Simulation summary

Calculations on an O atom (bonded to 3 In; 1.59 Å from the defect) at interstitial H (charge -1; as a hydroxyl; nearest metals Ga at 2.5 Å, In at 2.6 Å, In at 2.8 Å, In at 2.8 Å and In at 3.1 Å) in underdense amorphous InGaZnO4 of density 5.24 g/cm³ with DFT-r2SCAN (remark: such values missed their lab check; a learned potential made the glass; metals trap two of the electrons, and in HSE06 such forms are almost never as stable as charge +1) yield a C_Q(¹⁷O) of 1.87 MHz and a quadrupole asymmetry parameter η of 0.26.